First-principles data

phonons at Γ and the response to a field (r²SCAN) run on CdSiN2 [Pna2_1, orthorhombic] finished: DC dielectric constant specified in the AMSET settings = 10.7, effective polar-mode energy Epo = 72 meV
GGA-PBEsol run on Mn2Co3Si [Cmmm, orthorhombic] finished: phonon-limited resistivity along the most conductive direction at room temperature = 27.08 μΩ cm
r²SCAN run on CaIn5O8 [F-43m, cubic] finished: spin polarization of the current (negative for minority spin) = 0.00 %, smallest principal value of the plasma frequency tensor = 2.66 eV, plasma frequency maximized over polarization directions = 2.66 eV, ρ0λ = 46.0 10⁻¹⁶ Ω m², best-axis ρλ product = 46.0 10⁻¹⁶ Ω m², ρ × λ (worst-case axis) = 46.0 10⁻¹⁶ Ω m²
an independent-particle absorption spectrum (r²SCAN, shifted to HSE06's gap) run on In2SeS [P3m1, trigonal] finished: theoretical absorption onset relative to the band gap = 1.04 eV, Δn(589 nm) = 0.022, optical constant n at 589 nm = 3.52
r²SCAN run on (11-20) Ca4HgSe5 surface [R3m, rhombohedral] finished: ionization energy = 5.2 eV
r²SCAN run on Zn4Se3S [R3m, rhombohedral] finished: volume = 22 A^3/atom
r²SCAN run on Li3Au13 [Amm2] finished: volumetric mass density = 15.99 g/cm³, energy relative to competing phases = 26 meV atom⁻¹, cohesive energy = 3.30 eV/atom, total DOS at the Fermi energy = 0.28 per eV per atom
phonons at Γ and the response to a field (r²SCAN+rVV10) run on GeSe2 [Fdd2, orthorhombic] finished: DC dielectric constant specified in the AMSET settings = 8.3, effective polar-mode energy Epo = 21 meV